First-principles data

## SiO₂ in the amorphous state, one NO molecule, at one cell's limiting aperture, a ring window of 8 Si and 8 O atoms, centered 2.04 Å from the closest atom of the undeformed glass, nearest contact N–O 2.47 Å
PBE0-D3(BJ) on r2SCAN+rVV10 geometries results
remark: not checked against measurements; a learned potential made the glass; the search can miss sites where the gas takes an electron or reacts
permeation barrier (highest point on the lowest-barrier path through the glass, relative to the free gas): 0.72 eV
E_TS − E_min for diffusion (TS: highest point of the easiest path through the glass, min: lowest-energy site): 1.05 eV

## fluorosilicate glass (SiOF) with 7% F (modelled as Si36F8O68), one NH3 molecule, at one cell's bottleneck, centred 2.37 Å from the nearest atom of the undisturbed glass, closest contact H to F 1.89 Å
r2SCAN+rVV10 results
remark: not checked against measurements; the glass is a bond-switching model
permeation barrier (highest point on the lowest-barrier path through the glass, relative to the free gas): -0.04 eV
E_TS − E_min for diffusion (TS: highest point of the easiest path through the glass, min: lowest-energy site): 0.63 eV
zero-point energy correction to the permeation barrier: 0.10 eV

## amorphous silicon oxycarbide with 9% C and no H (modelled as Si42C10O64), one Xe atom, at one cell's bottleneck, in a ring of 6 Si, 1 C and 5 O atoms, centred 1.78 Å from the nearest atom of the undisturbed glass, closest contact Xe to O 2.57 Å
PBE0-D3(BJ) on r2SCAN+rVV10 geometries results
remark: not checked against measurements; the glass is a bond-switching model
permeation barrier (highest point on the lowest-barrier path through the glass, relative to the free gas): 5.59 eV
E_TS − E_min for diffusion (TS: highest point of the easiest path through the glass, min: lowest-energy site): 6.06 eV

## amorphous SiN:H network in which H makes up 20% of the atoms (Si₄₄N₆₂H₂₆ cell), one triplet O2 molecule, bottleneck in one glass cell, ring composition 9 Si + 9 N, center-to-nearest-atom distance 1.79 Å in the unperturbed host, shortest contact r(O···H) = 1.99 Å
r2SCAN+rVV10 results
remark: not checked against measurements; the glass is a bond-switching model; the search can miss sites where the gas takes an electron or reacts; for the intact gas, which may also react with the glass
permeation barrier (highest point on the lowest-barrier path through the glass, relative to the free gas): 0.73 eV
E_TS − E_min for diffusion (TS: highest point of the easiest path through the glass, min: lowest-energy site): 1.07 eV
zero-point energy correction to the permeation barrier: 0.04 eV